DFT results

Within rev-vdW-DF2, SiBr2Cl adsorbed on Si-terminated tetragonal MoSi2(112) is found to have a shortest Si_ads–Si_surf distance of 2.34 Å, a d_Cl–Si of the adsorbed species of 2.07 Å and a d_Si–Br of the adsorbed species of 2.25 Å.
Within rev-vdW-DF2, SiH2SiH2 adsorbed on Si/Ti-terminated C54-TiSi2(131) (axes a < b < c) (remark: some starts fell apart, so it may be short-lived) is found to have a shortest Si_ads–Si_surf distance of 2.35 Å, a smallest bond length between Si of the adsorbate and Ti of the surface of 2.59 Å, a smallest bond length between H of the adsorbate and Ti of the surface of 1.94 Å, a longest Si–H bond in the adsorbed species of 1.61 Å and a Si-Si bond length of the adsorbed species of 2.49 Å.
SiH2SiH2 adsorbed on the Si-terminated NiSi2(111) surface was studied in rev-vdW-DF2, where its shortest Si_ads–Si_surf distance equals 2.36 Å, its d_Si–H of the adsorbed species equals 1.50 Å and its Si-Si bond length of the adsorbed species equals 2.38 Å.
Within rev-vdW-DF2, SiClOH adsorbed on Si-terminated tetragonal WSi2(112) is found to have a shortest Si_ads–Si_surf distance of 2.29 Å, a smallest bond length between Si of the adsorbate and W of the surface of 2.52 Å, a d_O–H of the adsorbed species of 0.97 Å, a d_O–Si of the adsorbed species of 1.66 Å and a d_Si–Cl of the adsorbed species of 2.11 Å.
atomic Si adsorbed on Ni/Si-terminated NiSi(111) precovered with 7.8 O per nm² (slab area 1.16 × 10⁻¹⁴ cm² per cell) was studied in rev-vdW-DF2 (remark: the surface itself rearranges; the layer rearranges into a lower form than its reference; the layer has a lower arrangement that the search missed; the search may have missed a lower arrangement of the layer), where its shortest Si_ads–Si_surf distance equals 2.34 Å and its smallest bond length between Si of the adsorbate and Ni of the surface equals 2.35 Å.
Within r2SCAN+rVV10, SiH3 adsorbed on Si(100)-(2×1), with one OH and one H on each dimer, and every OH on the same side of the row (coverage 0.85 per nm², intact) (remark: at best metastable, as a reacted form is lower in r2SCAN+rVV10; a bond of the surface opens) is found to have a d(Si_ads–Si_surf), shortest of 2.35 Å and a maximum adsorption-induced Si–H bond length change of 0.011 Å.
Within rev-vdW-DF2, cyclic CH(Si)CHCHCHCH adsorbed on Si-terminated TaSi2(10-12) is found to have a shortest Si_ads–Si_surf distance of 2.44 Å, a smallest bond length between Si of the adsorbate and Ta of the surface of 2.64 Å, a smallest bond length between C of the adsorbate and Si of the surface of 2.03 Å, a d_Si–C of the adsorbed species of 1.93 Å and a largest C-C bond length inside the adsorbate of 1.56 Å.
Within rev-vdW-DF2, SiH3SiH2SiH2 adsorbed on the Si-terminated Mo3Si(110) surface (remark: an adsorbate has partly split) is found to have a shortest Si_ads–Si_surf distance of 2.32 Å, a smallest bond length between Si of the adsorbate and Mo of the surface of 2.51 Å, a smallest bond length between H of the adsorbate and Mo of the surface of 1.82 Å, a longest Si–H bond in the adsorbed species of 1.71 Å and a largest Si-Si bond length inside the adsorbate of 2.67 Å.
Within rev-vdW-DF2, Si2 adsorbed on Si-terminated PtSi(011) (axes b < a < c) is found to have a shortest Si_ads–Si_surf distance of 2.34 Å, a smallest bond length between Si of the adsorbate and Pt of the surface of 2.50 Å and a Si-Si bond length of the adsorbed species of 2.41 Å.
SiH2 adsorbed on Si-terminated HfSi(210) (axes b < c < a) was studied in rev-vdW-DF2, where its shortest Si_ads–Si_surf distance equals 2.42 Å, its smallest bond length between Si of the adsorbate and Hf of the surface equals 2.65 Å, its smallest bond length between H of the adsorbate and Hf of the surface equals 2.09 Å and its longest Si–H bond in the adsorbed species equals 1.61 Å.
Within rev-vdW-DF2, SiFI adsorbed on the Si-terminated NbSi2(10-12) surface (remark: some starts fell apart, so it may be short-lived) is found to have a shortest Si_ads–Si_surf distance of 2.43 Å, a smallest bond length between Si of the adsorbate and Nb of the surface of 2.50 Å, a smallest bond length between I of the adsorbate and Nb of the surface of 3.05 Å, a d_F–Si of the adsorbed species of 1.61 Å and a d_Si–I of the adsorbed species of 2.61 Å.